DFT results

Formula; Symmetry; Method; Fraction of lead s states at the valence band edge [%]
fluorite-type F2Pb; -; DFT (r2SCAN); 36
Cl6PbRb2; No. 225; r2SCAN+rVV10; 0.0
F6HfPb; No. 67; DFT (r2SCAN); 33
F6GaLiPb; No. 163; DFT (r2SCAN); 33
Pb(AsF6)F; C2/m; r2SCAN+rVV10; 29
Na2PbBr4; Fd-3m; r2SCAN+rVV10; 16
cubic CsF3Pb; No. 221; DFT (r2SCAN); 40
F6Na3Pb; No. 14; DFT (r2SCAN); 40